AlH(CH3)2 on CO-covered, Al-terminated RuAl(100) (CO coverage 11.2 nm⁻²), periodic surface cell of 1.07 square nanometres by rev-vdW-DF2 (remark: an adsorbed state may be short-lived) → adsorbate net charge from Bader charge analysis 0.06 e, ΔΦ (after minus before adsorption) 0.14 eV, top harmonic vibrational frequency of the adsorbed species 3019 cm^-1
polar Pca2₁ phase of HfO2 with 3.12 cat.% Mg and 3.12 cat.% W, zero external stress, random alloy modelled by one Hf30MgWO64 SQS by PBEsol (remark: not checked against measurements) → a 5.224 Å, b lattice parameter 5.010 Å, c-axis lattice parameter 5.038 Å